Formula  Symmetry  System  Method  Result  measured
Co3Cu  P-3m1, #164  +0.75% biaxial strain in the (11-20) plane  PBEsol  volume 10.7 Å³ per atom  -
ordered GaP0.5Sb0.5  P-4m2, #115  on the lattice of Ga2PAs  r2SCAN0  theoretical smallest direct gap 1.828 eV  -
AgSrAs  P4_2/mmc, #131  -  PET-OMAD-S (machine-learned potential)  elastic constant C44 4.50 GPa  -
gamma-TiAl  -  -  r2SCAN  elastic constant C13 89.12 GPa; elastic constant C33 184.0 GPa; elastic constant C44 124.2 GPa; Poisson's ratio (Hill average) 0.237; longitudinal speed of sound in a polycrystal 7.624 km/s; transverse speed of sound in a polycrystal 4.476 km/s  TiAl (γ, P4/mmm): Poisson's ratio 0.238